Computed values

crystal  system  theory  remark  result
amorphous In-Ga-Zn oxide (In:Ga:Zn = 1:4:1)  Ga atom (bonded to 4 O; 3.45 Å from the defect) at an O vacancy holding one H (charge +1; as H on metal; the missing O was bonded to 1 In and 2 Ga; nearest metals Ga at 1.8 Å, Ga at 1.9 Å, In at 2.4 Å, Ga at 3.2 Å and Ga at 3.5 Å)  LAK on r2SCAN geometries  such values missed their lab check; a learned potential made the glass  ⁷¹Ga NMR quadrupolar coupling parameter C_Q -13.6 MHz
amorphous In-Ga oxide (In:Ga = 1:5)  Ga atom (bonded to 4 O; 3.37 Å from the defect) at an O vacancy (charge +2; the missing O was bonded to 3 Ga; nearest metals Ga at 2.2 Å, Ga at 2.3 Å, Ga at 2.3 Å, Ga at 3.4 Å and In at 3.4 Å)  LAK on r2SCAN geometries  such values missed their lab check; a learned potential made the glass  ⁷¹Ga NMR quadrupolar coupling parameter C_Q -11.5 MHz
amorphous In-Ga oxide (In:Ga = 2:1)  Ga atom (bonded to 6 O; 3.72 Å from the defect) at an O vacancy holding one H (charge +1; as H on metal; the missing O was bonded to 4 In; nearest metals In at 2.2 Å, In at 2.2 Å, In at 2.4 Å, In at 2.6 Å and In at 3.6 Å)  LAK on r2SCAN geometries  such values missed their lab check; a learned potential made the glass  ⁷¹Ga NMR quadrupolar coupling parameter C_Q -12.3 MHz
a-GaZnO (Ga:Zn = 1:5)  Ga atom (bonded to 4 O; 3.76 Å from the defect) at an O vacancy (charge +2; the missing O was bonded to 1 Ga and 3 Zn; nearest metals Zn at 2.2 Å, Zn at 2.4 Å, Zn at 2.8 Å, Ga at 2.9 Å and Ga at 3.1 Å)  LAK on r2SCAN geometries  such values missed their lab check; a learned potential made the glass; includes a lasting rearrangement of the glass  ⁷¹Ga NMR quadrupolar coupling parameter C_Q 18.6 MHz
amorphous In-Ga-Zn oxide (In:Ga:Zn = 1:3:6)  Ga atom (bonded to 4 O at 1.79 to 1.92 Å), defect-free, quenched sample 8  DFT-r2SCAN  such values missed their lab check; a learned potential made the glass  ⁷¹Ga NMR quadrupolar coupling parameter C_Q 15.9 MHz; η_Q 0.40
a-InGaO (In:Ga = 1:2)  Ga atom (bonded to 4 O; 3.84 Å from the defect) at an O vacancy holding one H (charge +1; as H on metal; the missing O was bonded to 1 In and 2 Ga; nearest metals Ga at 1.8 Å, Ga at 1.9 Å, In at 2.1 Å, Ga at 3.0 Å and Ga at 3.3 Å)  DFT-r2SCAN  such values missed their lab check; a learned potential made the glass  ⁷¹Ga NMR quadrupolar coupling parameter C_Q -17.3 MHz; η_Q 0.60
amorphous Ga2O3  Ga atom (bonded to 5 O; 2.42 Å from the defect) at an O vacancy (charge +2; the missing O was bonded to 3 Ga; nearest metals Ga at 1.8 Å, Ga at 2.1 Å, Ga at 2.4 Å, Ga at 2.8 Å and Ga at 3.3 Å)  DFT-r2SCAN  such values missed their lab check; a learned potential made the glass; the structure isn't a minimum in HSE06; includes a lasting rearrangement of the glass  ⁷¹Ga NMR quadrupolar coupling parameter C_Q 19.6 MHz; η_Q 0.23
a-GaZnO (Ga:Zn = 5:1)  Ga atom (bonded to 5 O; 3.08 Å from the defect) at interstitial H (charge -1; as H on metal; nearest metals Zn at 1.7 Å, Ga at 1.7 Å, Zn at 2.8 Å, Ga at 3.1 Å and Ga at 3.1 Å)  HSE06 on r2SCAN geometries  such values missed their lab check; a learned potential made the glass; usually not the lowest form at this charge  ⁷¹Ga NMR quadrupolar coupling parameter C_Q -18.3 MHz